* Sr-Ag-Ga compound Sr₂AgGa in Amm2: DFT-r2SCAN lattice constant a 4.745 Å, lattice constant b 4.608 Å, lattice constant c 11.53 Å